{"compound": "SnGe₃Se₄", "space_group": "Pm", "system": "-2% uniaxial strain along [100]", "method": "rev-vdW-DF2", "calculated direct gap Eg,dir [eV]": 0.740}
{"compound": "barium hafnium tin oxide Ba₃Hf₂SnO₉", "space_group": "P4/mmm", "system": "at 4 GPa", "method": "GGA-PBE", "cell volume per atom [A^3/atom]": 14.3}
{"compound": "copper bismuth sulfide CuBiS₂", "space_group": "Pnma", "system": "+3% uniaxial strain along [100], other dimensions held", "method": "GGA-PBE", "avg. NN distance rNN [Å]": 2.409, "minimum first-shell distance around Bi [Å]": 2.618, "distance from bismuth to the furthest atom in its first coordination sphere [Å]": 2.717}
{"compound": "VCrB₇C", "space_group": "Pm", "method": "GGA-PBEsol", "a-axis lattice constant [Å]": 4.722, "b lattice parameter [Å]": 2.820, "lattice parameter c [Å]": 5.455, "density [g/cc]": 4.358, "avg. NN distance rNN [Å]": 1.789, "conventional unit-cell parameter β [deg]": 90.60}